Simulation summary

According to transition-state theory with Eckart tunneling on ωB97M-V//ωB97X-D3(BJ), the gas-phase ligand exchange Ir(acac)(CO)2 + SiH2Cl2 → IrH(CO)2 + SiHCl2OC(CH3)(CHC(CH3)(O)) (acac: acetylacetonate) (remark: not checked against measurements) has a log10(k∞/cm³ molecule⁻¹ s⁻¹) at 100 °C of -27.6, a log10(k∞/cm³ molecule⁻¹ s⁻¹) at 200 °C of -24.9, a log10(k∞/cm³ molecule⁻¹ s⁻¹) at 300 °C of -23.2 and a log10(k∞/cm³ molecule⁻¹ s⁻¹) at 400 °C of -22.0. At the transition-state theory with Eckart tunneling on PW6B95-D3(BJ)//ωB97X-D3(BJ) level, the protolytic cleavage of a ligand from WCl5 by (CH3)2NNH2 yielding W(CH3N(CH3)NH)Cl4 and HCl in the gas phase (remark: the same calculation in ωB97M-V missed its lab check on rates; overstated, as the saddle lies below the reactants; strong spin-orbit coupling is left out) shows a log10(k∞/cm³ molecule⁻¹ s⁻¹) at 100 °C of -11.7, a log10(k∞/cm³ molecule⁻¹ s⁻¹) at 200 °C of -12.5, a log10(k∞/cm³ molecule⁻¹ s⁻¹) at 300 °C of -12.9 and a log10(k∞/cm³ molecule⁻¹ s⁻¹) at 400 °C of -13.2. According to transition-state theory with Eckart tunneling on PBE0-D3(BJ)//ωB97X-D3(BJ), the gas-phase abstraction Pt(CH3)2(cod) + OH → Pt(cyclo[CH2CH2CHCHCH2CHCHCH])(CH3)2 + H2O (cod: 1,5-cyclooctadiene) (remark: not checked against measurements; overstated, as the saddle lies below the reactants) has a log10(k∞/cm³ molecule⁻¹ s⁻¹) at 100 °C of -9.6, a log10(k∞/cm³ molecule⁻¹ s⁻¹) at 200 °C of -10.1, a log10(k∞/cm³ molecule⁻¹ s⁻¹) at 300 °C of -10.5 and a log10(k∞/cm³ molecule⁻¹ s⁻¹) at 400 °C of -10.8. According to transition-state theory with Eckart tunneling on ωB97M-V//ωB97X-D3(BJ), the formation of W(OH)Cl5 from WOCl4 and HCl via gas-phase addition (remark: not checked against measurements; may be far slower at low pressure) has a log10(k∞/cm³ molecule⁻¹ s⁻¹) at 100 °C of -26.5, a log10(k∞/cm³ molecule⁻¹ s⁻¹) at 200 °C of -23.8, a log10(k∞/cm³ molecule⁻¹ s⁻¹) at 300 °C of -21.9 and a log10(k∞/cm³ molecule⁻¹ s⁻¹) at 400 °C of -20.6. According to transition-state theory with Eckart tunneling on r2SCAN-D4//ωB97X-D3(BJ), the silyl-transfer reaction YCl3 + SiH4 → Y(SiH3)Cl2 + HCl in the gas phase (remark: not checked against measurements; in ωB97M-V at 300 °C it's limited by the products' separation, so only an upper bound) has a log10(k∞/cm³ molecule⁻¹ s⁻¹) at 100 °C of -40.3, a log10(k∞/cm³ molecule⁻¹ s⁻¹) at 200 °C of -33.4, a log10(k∞/cm³ molecule⁻¹ s⁻¹) at 300 °C of -28.9 and a log10(k∞/cm³ molecule⁻¹ s⁻¹) at 400 °C of -25.7. At the transition-state theory with Eckart tunneling on r2SCAN-D4//ωB97X-D3(BJ) level, the gas-phase silylation Cu(acac)2 + Si2H6 → Cu(SiH3)(acac) + SiH3OC(CH3)(CHC(CH3)(O)) (acac: acetylacetonate) (remark: not checked against measurements) shows a log10(k∞/cm³ molecule⁻¹ s⁻¹) at 100 °C of -29.9, a log10(k∞/cm³ molecule⁻¹ s⁻¹) at 200 °C of -26.6, a log10(k∞/cm³ molecule⁻¹ s⁻¹) at 300 °C of -24.4 and a log10(k∞/cm³ molecule⁻¹ s⁻¹) at 400 °C of -22.8. At the transition-state theory with Eckart tunneling on CCSD(T)//ωB97X-D3(BJ) level, the silyl-transfer reaction SiH2I2 + SiH4 → SiH3SiHI2 + H2 in the gas phase (remark: not checked against measurements; its basis overbinds saddles with such heavy atoms, so the barrier is probably too low) shows a log10(k∞/cm³ molecule⁻¹ s⁻¹) at 100 °C of -51.5, a log10(k∞/cm³ molecule⁻¹ s⁻¹) at 200 °C of -43.4, a log10(k∞/cm³ molecule⁻¹ s⁻¹) at 300 °C of -38.1 and a log10(k∞/cm³ molecule⁻¹ s⁻¹) at 400 °C of -34.3. According to transition-state theory with Eckart tunneling on PBE0-D3(BJ)//ωB97X-D3(BJ), the formation of Mo(SiH2ClO)Cl5 from MoOCl4 and SiH2Cl2 via gas-phase addition (remark: not checked against measurements; may be far slower at low pressure) has a log10(k∞/cm³ molecule⁻¹ s⁻¹) at 100 °C of -29.5, a log10(k∞/cm³ molecule⁻¹ s⁻¹) at 200 °C of -26.5, a log10(k∞/cm³ molecule⁻¹ s⁻¹) at 300 °C of -24.5 and a log10(k∞/cm³ molecule⁻¹ s⁻¹) at 400 °C of -23.0.